Formula, Symmetry, Case, Theory, Electron affinity [eV]
tetragonal CrF4Sr, I4/mcm, "(101) facet, F-terminated, with Cr beneath, from the bulk band edges", HSE, 1.73
triclinic Ca2Fe3O8, P-1, "(010) facet, O-terminated, with O and Fe beneath, from the bulk band edges", HSE, 4.43